Fe2O3 in C2/m was studied in r2SCAN+U, where its stabilization energy of the lowest collinear or noncollinear state relative to the ferromagnet equals 255 meV per magnetic atom.